| formula | theory | volume per atom [Å³ per atom] |
|---|---|---|
| 1T-SnSSe | PBE+D3(BJ) | 24 |